Computed values

| compound | space group | functional | RPA underestimation of the cohesive energy [eV/atom] |
|---|---|---|---|
| c-BN | - | derived from diffusion Monte Carlo on cohesion (with LDA's fixed nodes) and from the RPA on formation and cohesion (on r²SCAN's orbitals) | 0.34 |
| tetragonal PBr5 | P4/nmm | derived from diffusion Monte Carlo on cohesion (with LDA's fixed nodes) and from the RPA on formation and cohesion (on r²SCAN's orbitals) | 0.17 |
| monoclinic Si3B22C4 | Cm | derived from diffusion Monte Carlo on cohesion (with LDA's fixed nodes) and from the RPA on formation and cohesion (on r²SCAN's orbitals) | 0.41 |
| rock-salt CaS | - | derived from diffusion Monte Carlo on cohesion (with LDA's fixed nodes) and from the RPA on formation and cohesion (on r²SCAN's orbitals) | 0.23 |
| orthorhombic MgB2C2 | Pnnm | derived from diffusion Monte Carlo on cohesion (with LDA's fixed nodes) and from the RPA on formation and cohesion (on r²SCAN's orbitals) | 0.34 |
| cristobalite-type BPO4 | I-4 | derived from diffusion Monte Carlo on cohesion (with LDA's fixed nodes) and from the RPA on formation and cohesion (on r²SCAN's orbitals) | 0.38 |
| monoclinic BAsO4 | Cc | derived from diffusion Monte Carlo on cohesion (with LDA's fixed nodes) and from the RPA on formation and cohesion (on r²SCAN's orbitals) | 0.30 |
| monoclinic B2As | C2/m | derived from diffusion Monte Carlo on cohesion (with LDA's fixed nodes) and from the RPA on formation and cohesion (on r²SCAN's orbitals) | 0.33 |